Computed values

We ran DFT (PBE) on monoclinic AgNa2LiO2 (space group C2/c) (remark: doubtful) and found that its hole mass (harmonic mean over directions) is 2.277 m_e.
We ran SCAN on orthorhombic Ga2Al2SbAs3 (space group Cmm2) and found that its hole mass (harmonic mean over directions) is 0.146 m_e and its energy of mixing from Al4SbAs3 and Ga4SbAs3 in the P-43m structure is 3.772 meV/atom.
We ran DFT (PBEsol) on Cs2SrPbF6 (space group Fm-3m) and found that its hole mass (harmonic mean over directions) is 1.082 m_e, its shear modulus (Hill average) is 20.01 GPa, its Young's modulus (Hill average) is 52.46 GPa, its highest zone-centre vibration of the computed cell is 448.1 cm⁻¹, its Poisson's ratio (Hill average) is 0.311 and its longitudinal speed of sound in a polycrystal is 3.756 km/s.
When PbCdSe2 (space group Pmn21) is calculated with DFT (r2SCAN), the hole mass (harmonic mean over directions) is 0.359 m_e.
When monoclinic AlIn2Cu3O6 (space group C2/m) is calculated with DFT (PBE) (remark: doubtful), the hole mass (harmonic mean over directions) is 6.438 m_e.
When monoclinic W4Ag2YLaO16 (space group C2) is calculated with DFT (PBEsol) (remark: doubtful), the hole mass (harmonic mean over directions) is 3.111 m_e.
When ilmenite-type lithium tantalate (space group R-3) is calculated with DFT (PBE), the hole mass (harmonic mean over directions) is 1.855 m_e.
We ran DFT-LDA on orthorhombic NbBi2Li4SbO12 (space group Imm2) (remark: doubtful) and found that its hole mass (harmonic mean over directions) is 3.451 m_e.
When monoclinic SnGe5N8 (space group Pm) is calculated with DFT-LDA (remark: doubtful), the hole mass (harmonic mean over directions) is 4.517 m_e.
When GeBiSbTe4 (space group R3m) is calculated with rev-vdW-DF2, the hole mass (harmonic mean over directions) is 0.067 m_e.
We ran MS2 on tetragonal SnHfSiGeO8 (space group I-4m2) and found that its hole mass (harmonic mean over directions) is 2.282 m_e.
When monoclinic GaAl2As3 (space group Cc) is calculated with LAK, the hole mass (harmonic mean over directions) is 0.247 m_e.